Crystal	Space group	Method	Shear modulus (VRH average) [GPa]	Young's modulus E in the Hill approximation [GPa]	Elastic constant C11 [GPa]	Elastic constant C12 [GPa]	Elastic constant C13 [GPa]	Elastic constant C33 [GPa]
ZnCuTe₂	P4/mmm	MACE-MPA-0 (machine-learned potential)	22.13	58.49	83.86	48.29	33.10	95.91